crystal & system & functional & remark & weakening of adsorption relative to the clean surface (positive if weaker) [eV] \\
\hline
Ni(CO)$_{4}$ on the Ni/Si-terminated (111) surface of NiSi at an initial N(CH$_{3}$)$_{2}$ coverage of 2.6 nm⁻² & slab cell with a surface area of 1.16 nm² & optB88-vdW//rev-vdW-DF2 & the same calculation in rev-vdW-DF2 missed its lab check on clean surfaces; an adsorbed state may be short-lived; it binds differently on the clean surface & 0.61 \\
SiH$_{2}$I/Si-terminated Mo$_{3}$Si(110) with an F precoverage of 14.8 nm⁻² & slab cell with a surface area of 1.35 nm² & RPBE//rev-vdW-DF2 & the same calculation in rev-vdW-DF2 missed its lab check on clean surfaces; the surface itself rearranges; the layer rearranges into a lower form than its reference; an adsorbed state may be short-lived; the layer has a lower arrangement that the search missed; may include a further rebuilding of the surface; the clean surface was searched harder than the layer & 1.76 \\
SiH$_{3}$SiHSiH$_{3}$ adsorbed at 5.7 Cl nm⁻² precoverage on the Ni-terminated δ-Ni$_{2}$Si(100) surface (axes b<a<c) & slab cell with a surface area of 1.05 nm² & r2SCAN+rVV10//rev-vdW-DF2 & the same calculation in rev-vdW-DF2 missed its lab check on clean surfaces; a bond is so stretched that an adsorbate may be little more than its pieces; an adsorbed state may be short-lived & 2.56 \\
Mo(PF$_{3}$)$_{6}$ adsorbed on the Mo-precovered (19.4 nm⁻²), Si-terminated (112) surface of tetragonal MoSi$_{2}$ & slab cell with a surface area of 1.65 nm² & r2SCAN+rVV10//rev-vdW-DF2 & the same calculation in rev-vdW-DF2 missed its lab check on clean surfaces; it binds differently on the clean surface & -0.56 \\
SiH3 adsorbed on Si-terminated tetragonal WSi2(112) precovered with 4.8 CH3 per nm² & 1.24 nm² cell & RPBE//rev-vdW-DF2 & the same calculation in rev-vdW-DF2 missed its lab check on clean surfaces; an adsorbed state may be short-lived & 1.25 \\
atomic Al adsorbed on Al/Sc-terminated Al3Sc(111) precovered with 15.3 Al per nm² & slab cell with a surface area of 2.03 nm² & rev-vdW-DF2 & this method missed its lab check on clean surfaces; an adsorbed state may be short-lived; the clean surface's cell may differ in width & 0.34 \\
Si$_{2}$H$_{6}$ adsorbed on the CH$_{3}$O-precovered Si-terminated TaSi$_{2}$(10$\bar{1}$2) surface (7.9 CH$_{3}$O/nm²) & slab cell with a surface area of 1.53 nm² & optB88-vdW//rev-vdW-DF2 & the same calculation in rev-vdW-DF2 missed its lab check on clean surfaces; the surface itself rearranges; the layer rearranges into a lower form than its reference; an adsorbed state may be short-lived; it may split as it lands; an adsorbate has partly split; the layer has a lower arrangement that the search missed; the search may have missed a lower arrangement of the layer; may include a further rebuilding of the surface; it binds differently on the clean surface & 0.75 \\
O$_{3}$ adsorbed on Rh(211) precovered with hexafluoroacetylacetonate at 1.7 per nm² & 1.78 nm² cell, hfac: hexafluoroacetylacetonate & optB88-vdW//rev-vdW-DF2 & the same calculation in rev-vdW-DF2 missed its lab check on clean surfaces; it may split as it lands; an adsorbed state may be short-lived; the layer has a lower arrangement that the search missed; the search may have missed a lower arrangement of the layer; the clean surface's cell may differ in width & 0.02 \\
SiCl$_{4}$ on Co/Si-terminated CoSi(100) in the presence of preadsorbed silicon (13.7 × 10¹⁴ atoms/cm²) & slab cell with a surface area of 1.17 nm² & r2SCAN+rVV10//rev-vdW-DF2 & the same calculation in rev-vdW-DF2 missed its lab check on clean surfaces; the slab's lower magnetic state isn't used; it binds differently on the clean surface & 0.29 \\
chd adsorbed on Ru(0001) precovered with 3.1 Me-amd per nm² & 1.59 nm² cell, Me-amd: N,N'-dimethylacetamidinate, chd: 1,3-cyclohexadiene & RPBE//rev-vdW-DF2 & the same calculation in rev-vdW-DF2 missed its lab check on clean surfaces; the clean surface's cell may differ in width; it binds differently on the clean surface & 0.92 \\
AlH(CH3)2 adsorbed on Al/Co-terminated CoAl(110) precovered with 6.6 CO per nm² & 0.91 nm² cell & RPBE//rev-vdW-DF2 & the same calculation in rev-vdW-DF2 missed its lab check on clean surfaces; an adsorbed state may be short-lived; it may split as it lands & 1.15 \\
Si$_{2}$H$_{6}$/CoSi$_{2}$(111) (Si-terminated) with 2.7 Cp/nm² preadsorbed & slab cell with a surface area of 1.49 nm² & r2SCAN+rVV10//rev-vdW-DF2 & the same calculation in rev-vdW-DF2 missed its lab check on clean surfaces; the search may have missed a lower arrangement of the layer; the clean surface's cell may differ in width & -0.03 \\
(CH$_{3}$)$_{3}$CNH$_{2}$ on Cp-precovered Ir(111) (1.9 Cp/nm²) & slab cell with a surface area of 1.61 nm² & RPBE//rev-vdW-DF2 & the same calculation in rev-vdW-DF2 missed its lab check on clean surfaces; the layer has a lower arrangement that the search missed; the clean surface's cell may differ in width & 0.45 \\
IrCl(CO)3 adsorbed on Al/Ir-terminated IrAl(110) precovered with 5.9 Cl per nm² & 1.02 nm² cell & optB88-vdW//rev-vdW-DF2 & the same calculation in rev-vdW-DF2 missed its lab check on clean surfaces; the layer rearranges into a higher form than its reference, and a lower one may exist; an adsorbed state may be short-lived; it may split as it lands & 0.74 \\
SiH$_{3}$Cl/Si-terminated NbSi$_{2}$(10$\bar{1}$2) with an F precoverage of 16.3 nm⁻² & slab cell with a surface area of 1.53 nm² & r2SCAN+rVV10//rev-vdW-DF2 & the same calculation in rev-vdW-DF2 missed its lab check on clean surfaces; the surface itself rearranges; an adsorbed state may be short-lived; it may split as it lands; the layer has a lower arrangement that the search missed; may include a further rebuilding of the surface; it binds differently on the clean surface & 0.71 \\
AlH3(N(CH3)3) adsorbed on Al-terminated RuAl(100) precovered with 1.9 chd per nm² & 1.61 nm² cell, chd: 1,3-cyclohexadiene & RPBE//rev-vdW-DF2 & the same calculation in rev-vdW-DF2 missed its lab check on clean surfaces; the clean surface's cell may differ in width & 0.12 \\